Calculated properties

Compound & Theory & E − E_start [eV] \\
\hline
Si: the Si(001) surface with 1 B, 2 P and 2 H added, and 2 Si removed, structure 2a97d2 & PBEsol & -2.21 \\